Calculated properties

We ran DFT-r2SCAN on an O atom (bonded to 1 Ga and 2 Zn; 2.98 Å from the defect) at an O vacancy with one H 2.8 Å away (charge -1; as H on metal; the missing O was bonded to 1 Ga and 2 Zn; the metals nearest to the vacant site are Zn at 1.5 Å, Ga at 1.6 Å, Zn at 1.9 Å, Zn at 3.2 Å and Zn at 3.5 Å) in amorphous Ga-Zn oxide (Ga:Zn = 1:5) (remark: not checked against measurements; a learned potential made the glass; metals trap two of the electrons, and in HSE06 such forms are almost never as stable as charge +1; without the cell's charged background, about 0.2 eV higher per unit of positive charge; with the core hole its sign may differ) and found that its initial-state O 1s binding-energy shift (relative to its element's mean in the defect-free film) is -0.40 eV and its initial-state O 1s binding-energy shift (relative to the same atom without the defect) is 0.07 eV.
We ran r²SCAN+rVV10 on a near-interface As dangling bond back-bonded to one Al, one Ga and one In in Al₂O₃/As-terminated In₀.₅Ga₀.₅As(001) (1.1 Å into the In0.5Ga0.5As from interface 1, the upper As-terminated (001) face of In0.5Ga0.5As against Al2O3, total charge 0, reaction: As-H + H2O → As-OH + H2) (remark: one path at one site in one model; an end point may not be fully relaxed; may include a change elsewhere in the stack; more than one step, with one saddle converged; not checked against measurements) and found that its energy of the transition state relative to the neutral passivated site alone and H2O in the gas is 1.61 eV.
We ran r²SCAN on HSE06 geometries on Hf on Y's site next to a vacancy of Y in cubic Y2O3 in Ia-3 (charge -1, spin 1/2, on the Y site with 6 O at a mean 2.28 Å and the Y site with 6 O at a mean 2.28 Å, about C1 symmetry, nucleus: O with 3 Y at 2.28 to 2.40 Å, with the most spin) (remark: this charge is never the stable one; in a test radical the isotropic part was over 25% off the all-electron value) and found that its isotropic ¹⁷O hyperfine coupling a is -84.9 MHz and its axial ¹⁷O hyperfine coupling b (A∥ = a + 2b) is -114 MHz.
When vacancy-mediated Sc diffusion in Au (gold) in Fm3̄m, #225 (on Au's site, paired with a vacancy of Au) is calculated with PBEsol on r²SCAN geometries (remark: the same calculation in r2SCAN missed its lab check on differences between solutes), the activation energy of diffusion with equilibrium vacancies is 1.61 eV and the activation energy of diffusion at a fixed vacancy concentration is 0.95 eV.
We ran DFT-r2SCAN on a V_O–H pair near the monoclinic HfO₂(001)/amorphous SiO₂ heterointerface (1.5 Å into the monoclinic HfO2 from interface 1) (remark: one site in one model; the defect moves or rebonds away from this site; includes a wider rearrangement of the stack; the same calculation in HSE06 missed its lab check) and found that its transition level above valence band of monoclinic HfO2 (+1/-1) is 3.87 eV.
We ran rev-vdW-DF2 on a single Sb adatom on bare InAs(110) (remark: the same calculation in r2SCAN+rVV10 missed its lab check on barriers) and found that its hopping diffusion barrier in the easiest direction is 0.228 eV and its hopping diffusion barrier in the second easiest direction is 1.052 eV.
When the reaction CH3C(O)CHC(CH2)O* → CH3CCHC(CH2)O* + O* on Al/Cu-terminated θ-CuAl2(101) is calculated with rev-vdW-DF2, the C-O distance in the transition state (breaking bond) is 1.75 Å, the magnitude of the transition state's imaginary frequency (rigid slab) is 187 cm-1, the net Bader charge on the adsorbate in the transition state is -3.09 e and the zero-point correction to the forward barrier is -0.08 eV.
When gaseous BiMe3 (name: trimethylbismuth) is calculated with G0W0@ωB97X-D3(BJ)//ωB97X-D3(BJ), the binding energy of occupied level 1 (counted from the highest, with levels of like energy grouped) is 8.7 eV.
When an unsupported 1.16-nm-thick nanosheet with (111) faces, made of TaC (tantalum monocarbide) in Fm3̄m, #225 (9 atomic layers, both faces Ta-terminated) is calculated with PBEsol on rescaled r²SCAN geometries, the density of states at the Fermi level is 0.424 states/(eV atom).
When an Al atom (bonded to 4 O at 1.75 to 1.84 Å; 1.9 Å from the defect's centre; 0.9 Å into the amorphous Al2O3 from the interface) at an O vacancy (charge 0; 0.1 Å into the amorphous Al2O3 from the interface) in a stack of amorphous Al₂O₃ film on bixbyite-phase In₂O₃(001) is calculated with r²SCAN ΔSCF on HSE06 geometries (remark: atoms' shifts narrowly missed their lab check; one small model of the interface; includes a wider rearrangement of the stack; the frozen core made Al's shifts 12% off in test molecules), the core-level Al 2p binding-energy shift (relative to the mean line inside the amorphous Al2O3 without the defect) is -0.20 eV.
When the reaction Sn(C2H5)2* + F* + Zn(C2H5)2(g) → Sn(C2H5)3* + ZnF(C2H5)(g) at a top Sn atom (originally bonded to 6 F) on SnF₄(001) slab (1.65 nm² cell) is calculated with HSE06-D3(BJ)//r²SCAN+rVV10 (remark: not checked against measurements; a state may be metastable), the reaction energy of the ligand's uptake is 0.51 eV.
We ran DFT-r2SCAN on an O atom (bonded to 3 In and 1 Zn; 3.89 Å from the defect) at an O vacancy holding one H (charge +1; as H on metal; the missing O was bonded to 4 In; nearest metals In at 2.0 Å, In at 2.5 Å, In at 2.6 Å, In at 3.4 Å and In at 4.2 Å) in a-InGaZnO (In:Ga:Zn = 10:1:1) (remark: such values missed their lab check; a learned potential made the glass) and found that its quadrupole coupling C_Q of ¹⁷O is -2.37 MHz and its field-gradient asymmetry η is 0.66.
When oxygen vacancy, low-density amorphous InGaZnO₄, 4.75 g/cc (168-atom sample no. 1, Fermi level at the conduction band minimum, against ½O2) is calculated with HISS (remark: a learned potential made the glass; not checked against measurements; corrected for the glass's own relaxation), the formation energy at the most stable site (charge +2) is 3.86 eV.
We ran HSE06 ΔSCF on r²SCAN+rVV10 geometries on an N atom (bonded to 2 C and Hf, and to Si of the surface; one of 2 alike) of intact adsorbed Hf(NMe2)4 on bare Si₀.₅Ge₀.₅(100) in the p(2×2) buckled-dimer reconstruction (coverage 0.82 per nm²) (remark: not checked against measurements; one random arrangement of the alloy; a bond of the surface opens) and found that its core-level N 1s binding-energy shift (relative to N bonded to 2 C and Hf in gaseous Hf(NMe2)4) is 1.29 eV.
When an O atom (bonded to 1 In and 2 Ga; 3.98 Å from the defect) at an O vacancy holding one H (charge +1; as H on metal; the missing O was bonded to 1 In, 1 Ga and 1 Zn; nearest metals Ga at 1.9 Å, In at 2.1 Å, Zn at 2.2 Å, Ga at 3.5 Å and Zn at 3.6 Å) in amorphous In-Ga-Zn oxide (In:Ga:Zn = 1:4:1) is calculated with DFT-r2SCAN (remark: not checked against measurements; a learned potential made the glass; without the cell's charged background, about 0.2 eV higher per unit of positive charge; with the core hole its sign may differ), the initial-state O 1s binding-energy shift (relative to its element's mean in the defect-free film) is -0.07 eV and the initial-state O 1s binding-energy shift (relative to the same atom without the defect) is 0.07 eV.
We ran DD-PBE0 on HSE06 geometries on substitutional vanadium on the Ti site in rutile (titania) (charge 0, spin 1/2, about C2v symmetry, nucleus: V with 6 O at 1.73 to 2.16 Å, part of the defect and with the most spin) (remark: its structure isn't quite that of the measured centre) and found that its net spin on the atom (in its Voronoi cell) is 0.954 electrons.
When SiH₃CH₃(ads) → SiH₂CH₃(ads) + H(ads) on Si-terminated PtSi(011), axes b < a < c, at an Pt precoverage of 17.7 nm⁻² (1.58 nm² cell) is calculated with optB88-vdW//rev-vdW-DF2 (remark: the same calculation in rev-vdW-DF2 missed its lab check on clean surfaces' barriers; no saddle was found on the path), the energy of the proposed path's top relative to the gas-phase reactant is -0.47 eV and the energy of the proposed path's top less that on the clean surface, both relative to the gas is -0.53 eV.
When an O vacancy holding one H in amorphous In-Sn oxide (In:Sn = 9:1) (mean over sites) is calculated with r²SCAN + transition-state theory (remark: a learned potential made the glass; not checked against measurements; in r2SCAN it would probably ionise first at most sites), the log10 of the lowest-barrier hop's rate per second (charge +1, H moves among the metals, at 100 °C) is -6.2, the log10 of the lowest-barrier hop's rate per second (charge +1, H moves among the metals, at 250 °C) is -0.7 and the log10 of the lowest-barrier hop's rate per second (charge +1, H moves among the metals, at 400 °C) is 2.3.
When an O atom (bonded to C, and to Ti of the surface) of intact adsorbed COS on clean C54 TiSi₂(001) surface (coverage 0.64 per nm²) is calculated with r²SCAN+rVV10 (remark: the thin slab distorts; the surface is metastable, as it has a lower form; partly dissociated, with a bond stretched by over 18%), the bond length O-C is 1.31 Å, the bond length O-Ti (to the surface) is 1.98 Å and the height above the adsorbate-free surface's top heavy atom is 1.8 Å.
When N on O's site with added H near the interface of amorphous SiO2 on amorphous InGaZnO4 (6.3 Å into the amorphous InGaZnO4 from interface 2) is calculated with DFT-HSE06 (remark: one site in one model; the passivant doesn't stay bonded at the defect), the net spin moment (charge state +3) is 1 μB and the largest Hirshfeld spin of one atom, on N (charge state +3) is 0.69 μB.
When SiH3Cl adsorbed on Si-terminated MnP-type RhSi(011) (axes b < a < c) precovered with 15.2 F per nm² (1.58 nm² cell) is calculated with optB88-vdW//rev-vdW-DF2 (remark: the same calculation in rev-vdW-DF2 missed its lab check on clean surfaces; the surface itself rearranges; the layer rearranges into a lower form than its reference; an adsorbed state may be short-lived; the layer has a lower arrangement that the search missed; may include a further rebuilding of the surface; the layer is metastable; the clean surface was searched harder than the layer; it binds differently on the clean surface), the change in adsorption energy from the clean surface (positive if weaker) is 0.19 eV.
We ran ωB97M-V/SMD//B3LYP-D4 on transition state 1 in the aqueous-phase Zn–Te scission of the ZnTe model cluster Zn(OH)(H₂O)₂-TeH by H₃PO₄ (3 further explicit waters, etchant at 1 mol/L, a path on which the metal first binds the new group; at this point: Zn-O forms) and found that its Zn-Te Wiberg bond order (bond to the leaving group) is 0.45, its intrinsic atomic orbital charge on the central Zn is 1.43 e, its intrinsic atomic orbital charge on the leaving Te is -0.60 e and its Zn-O Wiberg bond order (forming bond) is 0.04.
We ran r²SCAN ΔSCF on HSE06 geometries on an O atom (bonded to 3 Zr at 2.00 to 2.39 Å; 1.6 Å from the defect's centre; 2.0 Å into the amorphous ZrO2 from the interface) at an O vacancy (charge +1; spin moment 1 μB; 2.8 Å into the amorphous ZrO2 from the interface) in a stack of amorphous ZrO2 on amorphous SiO2 (remark: atoms' shifts narrowly missed their lab check; one small model of the interface; the mean of any spin-split line; includes a wider rearrangement of the stack; atoms move off their sites) and found that its core-level O 1s binding-energy shift (relative to the mean line inside the amorphous ZrO2 without the defect) is -0.17 eV.
When an unsupported 4.88-nm-thick nanosheet with (100) faces, made of intermetallic PtAl in P2₁3, #198 (40 atomic layers, both faces Al/Pt-terminated and cut 0.92 Å above the next Al/Pt layer, 300 K, current along the more conductive in-plane <100> axis) is calculated with PBEsol on rescaled r²SCAN geometries (remark: not checked against measurements), the ballistic conductance per width (Fermi level shifted by -0.2 eV) is 19.6 G₀/nm, the ballistic conductance per width (Fermi level shifted by -0.1 eV) is 14.4 G₀/nm, the ballistic conductance per width (Fermi level shifted by +0.1 eV) is 10.5 G₀/nm and the ballistic conductance per width (Fermi level shifted by +0.2 eV) is 11.5 G₀/nm.
We ran rev-vdW-DF2 on the band of the Al-O stretch of OH bonded to two Al and Ru (2 modes per cell) at the reacting site after the step Ru(dmbd)(CO)3 → Ru(dmbd)(CO)2* + CO (dmbd = 2,3-dimethylbutadiene) on hydroxylated α-Al2O3(0001), with 15.3 bridging OH per nm² (1.4 nm² cell) (remark: such values missed their lab check in r2SCAN+rVV10; the product may have lower forms) and found that its harmonic wavenumber (intensity-weighted mean) is 577 cm-1.
We ran r²SCAN+rVV10 on pristine CoSi₂(111) slab with Si-Co-Si trilayer termination after Br adsorption at 16.4 per nm² (1.10 nm² cell) (remark: a rebuilt layer, which a real surface needn't reach; r2SCAN+rVV10's magnetism here may be an artefact) and found that its mean Bader charge before the modification (lifted surface Si bonded to 2 Br of the added atoms) is 0.41 e and its mean Bader charge after the modification (lifted surface Si bonded to 2 Br of the added atoms) is 1.13 e.
When a complex of a Ga monovacancy and substitutional Sn on the Ga site in beta-gallia (charge -1, spin 1/2, on the Ga site with 4 O at a mean 1.84 Å and the Ga site with 4 O at a mean 1.84 Å, about Cs symmetry, nucleus: Ga with 6 O at 1.93 to 2.11 Å, 1.99 Å from the atom with the most spin, mean of 2 alike) is calculated with DFT-HSE06 (remark: this charge is never the stable one), the quadrupole coupling eQVzz/h of ⁶⁹Ga is 10.6 MHz, the field-gradient asymmetry η is 0.27, the net spin on the atom (in its Voronoi cell) is -0.007 electrons, the net s spin on the atom (in its PAW sphere) is -0.005 electrons, the net p spin on the atom (in its PAW sphere) is -0.008 electrons and the net d spin on the atom (in its PAW sphere) is 0.001 electrons.
We ran r²SCAN+rVV10 on rev-vdW-DF2 geometries on an ordered monolayer of the phosphonic acid C18H39O3P (R-PO(OH)2 → RPO3H* + ½ H2, R = octadecyl) on bare Mo₂N(001) in its β phase (3.69 molecules per nm², 2 per cell) (remark: this kind of calculation missed its lab check; r2SCAN+rVV10's magnetism here may be an artefact; such changes were mostly too negative; protons moved, so the layer isn't quite the equation's product) and found that its change in work function on coating is -0.99 eV.
When Nb_5 cluster on monolayer MoSe₂ (lowest form found, unreacted with the surface) is calculated with rev-vdW-DF2 (remark: the same calculation in r2SCAN+rVV10 missed its lab check; rests on an intact structure that is metastable against reacting with the surface), the energy to split into adsorbed clusters of 3 and 2 atoms is 4.18 eV.
When interstitially incorporated Ge in amorphous Si₄O₅N₂ (charge 0, mean over cells' lowest sites) is calculated with r²SCAN+rVV10 on r²SCAN geometries (remark: not checked against measurements; a learned potential made the glass), the solution energy (against bulk Ge) is 1.19 eV and the solution energy (against a free Ge atom) is -2.87 eV.
When an ordered monolayer of the carboxylic acid C13H26O2 (R-COOH → RCOO* + H*, R = dodecyl, H* on a surface anion) on bare MgO(100) (3.79 molecules per nm², 1 per cell) is calculated with BEEF-vdW on rev-vdW-DF2 geometries (remark: this kind of calculation missed its lab check; such changes were mostly too negative), the change in work function on coating (the step in the vacuum level, with no band bending) is 0.95 eV.
When one H2O molecule in amorphous Na₂Si₂O₅ network (at one cell's lowest site, centred 2.28 Å from the nearest atom of the undisturbed glass, closest contact H to O 1.58 Å, at rest) is calculated with r²SCAN+rVV10 (remark: a learned potential made the glass; bonds of the glass change; for the intact gas, which may also react with the glass), the harmonic wavenumber of the guest with the glass held still (7th highest mode) is 360 cm-1, the harmonic wavenumber of the guest with the glass held still (8th highest mode) is 200 cm-1 and the harmonic wavenumber of the guest with the glass held still (9th highest mode) is 180 cm-1.